Calculated properties

With DFT-HSE06, we obtain for a slab cut parallel to the (001) plane of scandium monogermanide (ScGe) (about 10 Å thick, with lutetium in place of the outermost scandium) a density of states within about 0.2 eV of the Fermi energy of 0.553 states/eV per atom.
Calculations on the (001) face of HgFr2F2Cl2 (I4/mmm) (8.0 Å thick film) with DFT-HSE06 yield a surface formation energy of 0.03 J m⁻².
Calculations on CuNi2 (C2/c) with DFT-PBEsol yield a density of states within about 0.2 eV of the Fermi energy of 1.586 states/eV per atom, an electron spin polarization in an energy window around EF of -73.83 % and a max. atomic spin moment ms of 0.464 Bohr magnetons.
With DFT (LDA), we obtain for an arsenic dopant on a zinc site (site 2 of 3) in wadsleyite-type zinc orthosilicate (sublattice concentration 1/8) (remark: doubtful: it includes the strain energy of another functional's geometry) a ΔE_sub of 4.08 eV.
With DFT-PBEsol, we obtain for a mercury dopant on a zinc site in ordered Zn0.25Cd0.75Se (P-43m) (sublattice concentration 1/4) a ΔE_sub of 0.90 eV.
Calculations on a neutral native gold interstitial in AgAu2Te4 (C2/c) (periodic cell with 28 atoms) with DFT-PBEsol yield a density of states within about 0.4 eV of the Fermi energy of 0.397 states/eV per atom.
With DFT-HSE06, we obtain for the (110) face of Ni4CoFe5 (P4/mmm) (7.0 Å thick film) (remark: doubtful) a WF of 4.23 eV.
Calculations on TaYN2O (Pnma) with DFT-PBEsol (remark: doubtful) yield a hole effective mass (harmonic mean over directions) of 0.347 m₀.
Calculations on the (100) face of CdCaBaSb2 (Cmc2_1) (9.4 Å thick film) with WC yield an ionisation energy of 3.52 eV.
With BEEF-vdW, we obtain for the (010) surface of MgAu3Zn4 (C2/m) (3.6 Å film) (remark: doubtful) a density of states within about 0.2 eV of the Fermi energy of 0.368 states/eV per atom.
With DFT-r2SCAN, we obtain for Sr3BaSb2O (I4mm) a hole effective mass (harmonic mean over directions) of 0.298 m₀, a modulus of rigidity (Hill average) of 26.71 GPa, an E_Hill of 65.46 GPa, a C11 of 84.34 GPa, a C12 of 24.15 GPa and a C13 of 21.89 GPa.
With DFT-PBEsol, we obtain for the (0001) face of Cu8Ag (R-3) (18.8 Å thick film) a density of states within about 0.2 eV of the Fermi energy of 0.319 states/eV per atom.
Calculations on a silver dopant on a strontium site in strontium metavanadate (SrV2O6) (C2/m) (sublattice concentration 1/6) with SOGGA11 yield a total magnetic moment per cell of 1 Bohr magnetons and a max. atomic spin moment ms of 0.399 Bohr magnetons.
With r²SCAN+D3(BJ)-ATM, we obtain for Br substituting for Se in BeAg2GeSe4 (I-4) (1 in 16) a theoretical largest spacing between adjacent energy levels near the Fermi level of 0.395 eV and a theoretical gap between the highest occupied and lowest unoccupied levels of 0.395 eV.
With DFT-r2SCAN, we obtain for the (11-20) surface of CaCu2S2 (P-3m1) (7.7 Å film) a conduction band minimum below the vacuum level of 2.42 eV.
With DFT-r2SCAN, we obtain for V substituting for Mn in Mn2CoNi9 (P4/mmm) (1 in 8) (remark: doubtful) a density of states within about 0.4 eV of the Fermi energy of 0.770 states/eV per atom, an electron spin polarization in an energy window around EF of -50.40 %, a total magnetic moment per cell of 56.93 Bohr magnetons and a max. atomic spin moment ms of 3.697 Bohr magnetons.